Calculated properties

formula & symmetry & case & method & remark & WF [eV] \\
\hline
Ru$_{2}$ZnAl$_{3}$(1 1 0) surface & P4/mmm & 8.8 Å thick & GGA-PBEsol & - & 4.67 \\
ZrTi4Fe5 & P4/mmm & (110) surface, 6.3 Å film & r²SCAN & doubtful & 4.42 \\
SrScIn & - & (100) surface slab, thickness ≈ 7 Å, indices referred to the ordered cell, Sn substituted for the outermost In & TM & - & 3.23 \\
SbVS$_{4}$ & C2/m & 2D sheet, layer count 2 & r2SCAN+D3(BJ) & - & 6.19 \\
Nb$_{5}$In$_{2}$(1 0 0) surface & C2/m & 9.9 Å thick & r²SCAN & - & 3.70 \\
LaTiAlGe2 & I-4m2 & (100) surface, 6.1 Å film & LDA & - & 4.14 \\
Y$_{3}$GeC(1 0 0) surface & Cmcm & 7.4 Å thick & LDA & doubtful: the cells may differ in a second way, such as a distortion that only some of them made, so their differences needn't come from the stated change & 2.89 \\
Sc$_{3}$FeGa$_{3}$Sn$_{2}$(10-10) surface & P-62m & 18.0 Å thick & r2SCAN+rVV10 & - & 3.86 \\